r2SCAN run on YCu2Si2 (space group I4/mmm) finished: incompressibility = 125 GPa
r²SCAN+rVV10 run on C10H24N2O2 (space group P21) finished: incompressibility = 13 GPa
r2SCAN run on VPd6Ga (space group P4/mmm, tetragonal) finished: incompressibility = 181 GPa
r²SCAN+rVV10 run on C4H7LiO2 (space group P21/c, monoclinic) finished: incompressibility = 13 GPa
r2SCAN run on ScTiTa2C4 (space group P2/m, monoclinic) finished: incompressibility = 270 GPa
r²SCAN+rVV10 run on beta-TeO2 (space group Pbca, orthorhombic) finished: incompressibility = 35 GPa; vs observed: bulk modulus 51.3 GPa (orthorhombic)
r²SCAN+rVV10 run on C9H6F3NOS (space group P21, monoclinic) finished: incompressibility = 11 GPa
r2SCAN run on YZr4O9 (space group P1, triclinic) finished: incompressibility = 191 GPa
r2SCAN run on Ba2P6O17 (space group P21, monoclinic) finished: incompressibility = 33 GPa
r²SCAN+rVV10 run on Ca6YTe8 (space group Fm-3m, cubic) finished: incompressibility = 36 GPa
r2SCAN run on La5B2N6 (space group C2/m, monoclinic) finished: incompressibility = 135 GPa
r2SCAN run on Sr8PtSi2O14 (space group C2) finished: incompressibility = 92 GPa